Calculated properties

Cr adsorbed on free-standing single-layer InSe by HSE06 (remark: not checked against measurements) => binding energy of the free neutral atom to the sheet (positive if bound) 0.97 eV
an adatom of Ti on free-standing monolayer MoS2 (2H) under 2% biaxial tension by r2SCAN+rVV10 (remark: not checked against measurements) => binding energy of the free neutral atom to the sheet (positive if bound) 3.21 eV
adatom of Al on free-standing puckered monolayer SnSe by HSE06 (remark: not checked against measurements) => binding energy of the free neutral atom to the sheet (positive if bound) 1.61 eV
H interstitial impurity inside a free-standing octahedral (1T) HfSe$_{2}$ monolayer by rev-vdW-DF2 (remark: depends on the cell's size; the same atoms are lower as another defect; not checked against measurements) => binding energy of the free neutral atom to the sheet (positive if bound) 1.37 eV